Computed values

Sc4RuIr3 in I4/mmm, 193Ir Mössbauer spectrum / r2SCAN meta-GGA / mean isomer shift δ with respect to metallic iridium 1.18 mm/s
Sr$_2$Ir$_4$Ge$_3$As in P$\bar{4}$m2, tetragonal, 193Ir Mössbauer spectrum / r2SCAN meta-GGA / mean isomer shift δ with respect to metallic iridium 0.02 mm/s
Ti$_4$FeIr$_5$ in P4/mmm, tetragonal, 193Ir Mössbauer spectrum / r2SCAN meta-GGA / mean isomer shift δ with respect to metallic iridium 1.19 mm/s
U2Ir3Si5 in Ibam, 193Ir Mössbauer spectrum / r2SCAN meta-GGA / mean isomer shift δ with respect to metallic iridium 0.57 mm/s
Ba4LuIr3O12 in R-3m, 193Ir Mössbauer spectrum / r2SCAN meta-GGA / mean isomer shift δ with respect to metallic iridium -0.57 mm/s
Ir$_4$PdB$_4$ in P$\bar{1}$, triclinic, 193Ir Mössbauer spectrum / r2SCAN meta-GGA / mean isomer shift δ with respect to metallic iridium 0.06 mm/s
Ir$_6$GaAl$_5$ in Cmmm, orthorhombic, 193Ir Mössbauer spectrum / r2SCAN meta-GGA / mean isomer shift δ with respect to metallic iridium -0.67 mm/s
CrRuIr$_6$ in P4/mmm, tetragonal, 193Ir Mössbauer spectrum / r2SCAN meta-GGA / mean isomer shift δ with respect to metallic iridium 0.50 mm/s
LaIr$_2$SnGe in P4/nmm, tetragonal, 193Ir Mössbauer spectrum / r2SCAN meta-GGA / mean isomer shift δ with respect to metallic iridium -0.13 mm/s
Y2Ir7B3 in P6/mmm, 193Ir Mössbauer spectrum / r2SCAN meta-GGA / mean isomer shift δ with respect to metallic iridium 0.15 mm/s
MnRuIr$_6$ in P$\bar{6}$m2, hexagonal, 193Ir Mössbauer spectrum / r2SCAN meta-GGA / mean isomer shift δ with respect to metallic iridium 0.32 mm/s
Y11Ir5O28 in P1, 193Ir Mössbauer spectrum / r2SCAN meta-GGA / mean isomer shift δ with respect to metallic iridium -0.40 mm/s
ScIrAl in P$\bar{6}$2m, hexagonal, 193Ir Mössbauer spectrum / r2SCAN meta-GGA / mean isomer shift δ with respect to metallic iridium 1.96 mm/s
MnIr$_3$Zn$_2$ in Cmmm, orthorhombic, 193Ir Mössbauer spectrum / r2SCAN meta-GGA / mean isomer shift δ with respect to metallic iridium -0.59 mm/s
V$_2$MnCoIr$_2$Al$_2$ in P$\bar{4}$m2, tetragonal, 193Ir Mössbauer spectrum / r2SCAN meta-GGA / mean isomer shift δ with respect to metallic iridium 1.17 mm/s
Ca$_2$Ir$_5$InSi$_2$ in P4/mbm, tetragonal, 193Ir Mössbauer spectrum / r2SCAN meta-GGA / mean isomer shift δ with respect to metallic iridium -0.46 mm/s